[DFT-HSE06] low quartz (silicon(IV) oxide), Pt_Si defect, ground-state structure at each charge state q (remark: a doubtful state; depends on the cell's size; not checked against measurements): pressure derivative of the (0/-1) level position above the valence-band maximum = 80 meV/GPa, pressure coefficient of E_C − ε(0/-1) = 25 meV/GPa
[ωB97M-V/SMD//B3LYP-D4] hydrolysis of the Si–N bond in the silicon nitride cluster model Si(NH2)3-N(SiH3)2 by water in aqueous solution, associative pathway in pure water, 3 extra explicit H2O (remark: this method missed its lab check; probably overstates the barrier, as another protonated group would leave first; ωB97M-V's Si-N barriers are far below those from measured etch rates): gas-phase electronic term ΔE‡_gas of the Gibbs energy of activation at 25 °C = 80.8 kJ mol⁻¹, implicit-solvent correction to the activation free energy at 25 °C = 10.4 kJ mol⁻¹, contribution of the zero-point energy change to the free energy of activation at 25 °C = -10.3 kJ mol⁻¹, ΔH_therm contribution to ΔG‡(25 °C) = -4.4 kJ mol⁻¹, entropic contribution (−TΔS‡) to the Gibbs free energy of activation at 25 °C = 13.0 kJ mol⁻¹